First-principles data

corundum (aluminum(III) oxide), nitrogen substituting for oxygen paired with nitrogen substituting for oxygen (N_O–N_O), charge +1, spin 1/2, about C1 symmetry, nucleus: Al with 5 O at 1.85 to 1.97 Å and 1 N at 2.04 Å, 2.04 Å from the atom with the most spin | DD-PBE0 on HSE06 geometries | ²⁷Al CQ: 3.09 MHz | Voronoi atomic spin population ρ: 0.002 electrons